At the r²SCAN+rVV10 level, orthorhombic WO₂F₂ (No. 26) shows a depth of the self-trapped hole's level of 1.57 eV and a hole self-trapping energy of 0.432 eV.

According to r²SCAN, M'-TbTaO₄ has a depth of the self-trapped hole's level of 1.83 eV and a hole self-trapping energy of 0.49 eV.